DFT results

[r2SCAN ΔSCF on r2SCAN+rVV10 geometries] bare Cu2O (111) substrate, surface Cu atom (bonded to O, and to O of the adsorbate; 0.6 Å below the adsorbate-free surface's top heavy atom) beside intact adsorbed acetic acid, surface concentration Γ = 0.81 nm⁻² (remark: its lab check passed, but had no case like this; another termination may be more stable; the surface is metastable, as it has a lower form; includes a rearrangement of the slab; less sure for a transition metal in a compound): Cu 2p3/2 BE shift from the substrate signal = 0.27 eV, initial-state term of ΔEB(Cu 2p3/2) relative to the substrate line = -0.11 eV, Cu 2p3/2 XPS shift due to final-state effects, measured from the substrate's own peak = 0.38 eV